Computed values

revPBE predicts that TlInBi₂ (100) in Pmma, #51 (7.2 Å film) has a work function of 3.74 eV. PBE gives a Taᵢ⁰ center in TaSi₅Ge₆ in P4̄m2, #115 (24-atom cell, from the pure elements) (remark: doubtful: it includes the strain energy of another functional's geometry) a formation energy of -0.16 eV. PBE gives an In_{Cd} center (next to 6 Se) in ordered CdSe₀.₇₅S₀.₂₅ in Pm3̄m, #221 (12.5% In) (remark: doubtful) a density of states within about 0.4 eV of the Fermi level of 0.098 states/eV per atom. PBE+D4 gives AlCu (001) in Pmmn, #59 (15.5 Å film) (remark: doubtful: it includes the strain energy of another functional's geometry) a surface energy of 1.83 J/m². PBEsol predicts that Cd substituting for In (site 2 of 6) in In6As5Sb in P3m1 (16.7% Cd) has a computed gap between filled and empty levels of 0.000 eV. HSE06@PBE predicts that wurtzite aluminum arsenide in P6₃mc, #186 has a computed smallest direct gap of 2.485 eV. Measurements on AlAs (zincblende, F-43m) find a smallest direct gap of 3.03 eV (300 K, excitonic gap, photoluminescence). PET-OMat-S (machine-learned potential) predicts that CoPd in R3̄m, #166 has a volume of 13.4 Å³ per atom. MACE-MPA-0 (machine-learned potential) gives ruthenium diselenide (100) in Pnnm, #58 (9.8 Å film) a surface energy of 1.37 J/m². PBEsol predicts that CSi₃ (112̄0) in R3m, #160 (9.9 Å film) has a work function of 4.75 eV. MS2 predicts that GaAlNP (112̄0) in P3m1, #156 (5.2 Å film) has a computed band gap of 1.58 eV. PBE predicts that hexagonal close-packed titanium (under +2.4% of biaxial strain in the (0001) plane) has a lattice constant a of 3.004 Å and a lattice constant c of 4.562 Å. Experiment gives unstrained Ti (P63/mmc) a = 2.95, c = 4.72 Å. PBEsol predicts that Pd substituting for Ni in CoPtNi in P3m1 (11.1% Pd) has a lattice constant a of 2.625 Å, a lattice constant c of 6.256 Å, a mean distance from the doped site to its 12 nearest neighbours of 2.630 Å and a change in volume per atom of 1.190 %.